formula; symmetry; system; functional; remark; length of the most stretched Ni–Al bond at 27.5% tensile strain [Å]; length of the most stretched Ni–Al bond at 30% tensile strain [Å]
NiAl (nickel monoaluminide); Pm-3m; under a constant hydrostatic tension of 2 GPa, in tension along [111], other stresses relaxed, stress and strain counted from the hydrostatic state; DFT (r2SCAN); past the first instability in r2SCAN; 3.171; 3.233